{"formula": "ZrPt5Al", "sg": "C2/m", "xc": "DFT (r2SCAN)", "modulus of rigidity [GPa]": 93, "modulus of elasticity [GPa]": 246}
{"formula": "Li8Te2SeS", "sg": "I4/mmm", "xc": "DFT (r2SCAN)", "calculated band gap Eg [eV]": 2.8}
{"formula": "K2MgSbI", "sg": "P4/nmm", "xc": "DFT (r2SCAN)", "formation enthalpy [eV/atom]": -1.1}
{"formula": "NbSiP", "sg": "P4/nmm", "xc": "DFT (r2SCAN)", "volumetric mass density [g/cm³]": 5.54, "energy relative to competing phases [meV per atom]": 16, "cohesive energy per atom [eV/atom]": 5.55, "D(EF) [per eV per atom]": 0.23}
{"formula": "Pb7SnTe8", "sg": "P-1", "case": "(120) facet", "xc": "r²SCAN+rVV10", "surface energy γ [J/m2]": 0.3}
{"formula": "Mg4In34CrSnN40", "sg": "Pm", "xc": "DFT (r2SCAN)", "energy relative to competing phases [meV per atom]": 28}
{"formula": "SrNiO3", "sg": "P6322", "xc": "r²SCAN+U", "formation enthalpy [eV/atom]": -1.8}
{"formula": "Ti2AuN", "sg": "P63/mmc", "case": "no spin", "xc": "DFT (r2SCAN)", "volume per atom [Å^3/atom]": 13}
{"formula": "K3Au", "sg": "Pnma", "xc": "r²SCAN+rVV10", "volume per atom [Å^3/atom]": 45}
{"formula": "Ag2Te3I2", "sg": "R-3m", "xc": "a learned potential, on a structure that the potential relaxed and DFT didn't", "MLIP-relaxed volume (no DFT relaxation) [Å^3/atom]": 33.98, "MLIP formation energy (MLIP-relaxed structure, no DFT relaxation) [eV/atom]": -0.058, "machine-learned force field energy above the hull of competing phases (MLFF-optimised geometry, not optimised by DFT) [meV per atom]": 117}
{"formula": "NaLu2CuSe4", "sg": "P2/m", "xc": "hybrid DFT (HSE06)", "calculated smallest direct band-gap energy Eg,dir [eV]": 2.35, "calculated band gap with SOC [eV]": 1.97}
{"formula": "thallous oxalate", "sg": "Pbam", "xc": "r²SCAN+rVV10", "volumetric mass density [g/cm³]": 6.76, "energy relative to competing phases [meV per atom]": 54, "cohesive energy per atom [eV/atom]": 5.08}